Simulation summary

compound, case, method, remark, shortest adsorbate–surface F–Zr distance [angstrom]
HF adsorbate on a clean ZrN(100) substrate, "coverage 0.73 per nm², reacted: split into F (on Zr) and H (on Zr), 1 F-H bond opened", RPBE, the program warned about an electronic state, 1.98